Computed values

According to r2SCANh, HfTe7Se8O32 (space group No. 1) has a calculated Eg (with SOC) of 4.08 eV, a density of 4.96 g/cm³ and an E_compound − E_competing phases of 17 meV atom⁻¹.